{"formula": "FeNbZr", "sg": "Pmmn", "case": "superlattice, 2/2 stacking", "xc": "MACE-MPA-0 (machine-learned potential)", "incompressibility [GPa]": 159}